Calculated properties

According to vdW-DF3-opt2, CaAuZn3 (I4mm) has a calculated band gap Eg of 0.00 eV.
According to evGW0@r²SCAN, K4Na2SbBi (P-6m2) (-3.6% uniaxial strain along [1-100], other dimensions held) has a calculated band gap Eg of 0.90 eV.
According to PBE0-1/3, Ca2BiInS5 (Cmc21) (under 6 GPa) has a calculated band gap Eg of 3.52 eV.
According to HSE06, Ti4CoSe8 (C2/m) (on the lattice of Ti4CoS8) has a calculated band gap Eg of 0.00 eV.
According to sX-LDA, ordered In0.8Ga0.2P0.8As0.2 (I-4m2) has a calculated band gap Eg of 0.86 eV.
According to PBEsol, CoPtNi2Si4 (I4mm) (-2.4% biaxial strain in the (001) plane) has a calculated band gap Eg of 0.00 eV.
At the r2SCAN level, RuCuAl4 (P4/mmm) shows a calculated band gap Eg of 0.00 eV.
According to HSE06, CaGdSeS (P4mm) (remark: not the ground state) has a calculated band gap Eg of 0.00 eV.